First-principles data

1. NiB (Cmcm): r2SCAN (remark: not checked against measurements) resistivity–mean free path product for transport along a, constant-λ approximation 14.4 ×10⁻¹⁶ Ω m², ρλ along the b axis at constant λ 10.8 ×10⁻¹⁶ Ω m², (ρ₀λ)_c, constant mean free path 8.69 ×10⁻¹⁶ Ω m², direction-averaged ρ₀λ product (constant mean free path approximation) 10.8 ×10⁻¹⁶ Ω m²
2. Y5Pt3 (P63/mcm), r²SCAN geometry: HSE06 resistivity–mean free path product for transport along a, constant-λ approximation 29.6 ×10⁻¹⁶ Ω m², (ρ₀λ)_c, constant mean free path 12.2 ×10⁻¹⁶ Ω m², resistivity-mean free path product ρλ in the constant-λ approximation (from the orientationally averaged conductivity) 20.0 ×10⁻¹⁶ Ω m²
3. KCu4S3 (P4/mmm), r²SCAN geometry: PBEsol resistivity–mean free path product for transport along a, constant-λ approximation 21.5 ×10⁻¹⁶ Ω m², (ρ₀λ)_c, constant mean free path 115 ×10⁻¹⁶ Ω m², resistivity-mean free path product ρλ in the constant-λ approximation (from the orientationally averaged conductivity) 29.5 ×10⁻¹⁶ Ω m²
4. Y2Zn17 (R-3m), r2SCAN structure: HSE06 resistivity–mean free path product for transport along a, constant-λ approximation 20.3 ×10⁻¹⁶ Ω m², (ρ₀λ)_c, constant mean free path 19.2 ×10⁻¹⁶ Ω m², resistivity-mean free path product ρλ in the constant-λ approximation (from the orientationally averaged conductivity) 19.9 ×10⁻¹⁶ Ω m²
5. TaReSi (Ima2), r2SCAN structure, axes c < a < b: HSE06 resistivity–mean free path product for transport along a, constant-λ approximation 55.0 ×10⁻¹⁶ Ω m², ρλ along the b axis at constant λ 45.8 ×10⁻¹⁶ Ω m², (ρ₀λ)_c, constant mean free path 75.3 ×10⁻¹⁶ Ω m², resistivity-mean free path product ρλ in the constant-λ approximation (from the orientationally averaged conductivity) 56.3 ×10⁻¹⁶ Ω m²
6. SrIrGe3 (I4mm), r²SCAN geometry: HSE06 resistivity–mean free path product for transport along a, constant-λ approximation 24.7 ×10⁻¹⁶ Ω m², (ρ₀λ)_c, constant mean free path 14.8 ×10⁻¹⁶ Ω m², resistivity-mean free path product ρλ in the constant-λ approximation (from the orientationally averaged conductivity) 20.2 ×10⁻¹⁶ Ω m²
7. Ni3Pb2S2 (R-3m), r2SCAN structure: r²SCAN + SOC resistivity–mean free path product for transport along a, constant-λ approximation 30.4 ×10⁻¹⁶ Ω m², (ρ₀λ)_c, constant mean free path 41.3 ×10⁻¹⁶ Ω m², resistivity-mean free path product ρλ in the constant-λ approximation (from the orientationally averaged conductivity) 33.3 ×10⁻¹⁶ Ω m²
8. ZrCl (zirconium monochloride) (R-3m), r²SCAN geometry: PBEsol (remark: without dispersion, so weakly bound layers or chains may lie too far apart; the lattice has imaginary phonons at 295 K in one or more functionals) resistivity–mean free path product for transport along a, constant-λ approximation 54.8 ×10⁻¹⁶ Ω m², (ρ₀λ)_c, constant mean free path 3090 ×10⁻¹⁶ Ω m², resistivity-mean free path product ρλ in the constant-λ approximation (from the orientationally averaged conductivity) 81.4 ×10⁻¹⁶ Ω m²
9. CrB-type tantalum monoboride: r²SCAN + SOC (remark: not checked against measurements) resistivity–mean free path product for transport along a, constant-λ approximation 22.1 ×10⁻¹⁶ Ω m², ρλ along the b axis at constant λ 15.2 ×10⁻¹⁶ Ω m², (ρ₀λ)_c, constant mean free path 14.9 ×10⁻¹⁶ Ω m², direction-averaged ρ₀λ product (constant mean free path approximation) 16.8 ×10⁻¹⁶ Ω m²
10. L12 Zr3Al: RPBE (remark: not checked against measurements) ρ₀λ figure of merit in the constant-mean-free-path approximation 14.9 ×10⁻¹⁶ Ω m²
11. Li2Pt (P6/mmm): LAK (remark: not checked against measurements; the lattice has imaginary phonons at 295 K in one or more functionals) resistivity–mean free path product for transport along a, constant-λ approximation 28.2 ×10⁻¹⁶ Ω m², (ρ₀λ)_c, constant mean free path 6.60 ×10⁻¹⁶ Ω m², direction-averaged ρ₀λ product (constant mean free path approximation) 13.5 ×10⁻¹⁶ Ω m²
12. NbRh (P2/m): TASK (remark: not checked against measurements; the lattice has imaginary phonons at 295 K in one or more functionals) (ρλ)_xx along a, constant mean free path 6.60 ×10⁻¹⁶ Ω m², ρλ product (constant mean free path), yy, along b 6.53 ×10⁻¹⁶ Ω m², zz component of the ρλ product, constant mean free path approximation 12.1 ×10⁻¹⁶ Ω m², resistivity–mean free path product ρλ, xz component, constant-λ approximation -0.149 ×10⁻¹⁶ Ω m², direction-averaged ρ₀λ product (constant mean free path approximation) 7.75 ×10⁻¹⁶ Ω m²
13. SrAg2Si2 (I4/mmm), r²SCAN geometry: r2SCAN resistivity–mean free path product for transport along a, constant-λ approximation 17.5 ×10⁻¹⁶ Ω m², (ρ₀λ)_c, constant mean free path 12.5 ×10⁻¹⁶ Ω m², resistivity-mean free path product ρλ in the constant-λ approximation (from the orientationally averaged conductivity) 15.4 ×10⁻¹⁶ Ω m²
14. FeSi-type PtGa, r²SCAN geometry: HSE06 ρ₀λ figure of merit in the constant-mean-free-path approximation 26.7 ×10⁻¹⁶ Ω m²
15. SrSnP (P4/nmm), r²SCAN geometry: r²SCAN + SOC (remark: without dispersion, so weakly bound layers or chains may lie too far apart) resistivity–mean free path product for transport along a, constant-λ approximation 20.7 ×10⁻¹⁶ Ω m², (ρ₀λ)_c, constant mean free path 78.4 ×10⁻¹⁶ Ω m², resistivity-mean free path product ρλ in the constant-λ approximation (from the orientationally averaged conductivity) 27.5 ×10⁻¹⁶ Ω m²
16. L12 ZrIr3 (Pm-3m), r2SCAN structure: r2SCAN ρ₀λ figure of merit in the constant-mean-free-path approximation 8.41 ×10⁻¹⁶ Ω m²